Co2V3O10 (space group C2/m)
functional: r²SCAN
average volume per atom: 9.1 Å³ per atom